crystal	system	method	remark	lower limit of log10 of the uptake-rate ratio Ru(0001)/ZrO$_{2}$ at 150 °C	upper limit of log10 of the uptake rate on Ru(0001) over that on ZrO$_{2}$ at 150 °C
adsorbate-free Ru(0001) paired with hydroxylated monoclinic-phase ZrO$_{2}$($\bar{1}$11) bearing 4.5 bridging OH per square nanometre	initial uptake of bis(ethylcyclopentadienyl)ruthenium after the inhibitor aniline (100 Pa; a layer with a one-molecule gap in each cell wherever it stays), precursor at 10 Pa	transition-state theory on optB88-vdW//r²SCAN+rVV10 (no better than guessing on published processes)	r2SCAN+rVV10 missed its lab check on sticking probabilities; first steps on ideal surfaces, not a film's selectivity; the limits are for a further step that takes 1 s or no time; this approach missed its lab check on selectivity; uptake on Ru(0001) may be too high	0.0	16.1